Computed values

Task: estimate the MACE-MPA-0 (machine-learned potential) result for the Co-Ag compound CoAg₆ (No. 166).
Answer: lowest ω_opt(Γ) (< 0 if imaginary) 27.87 cm-1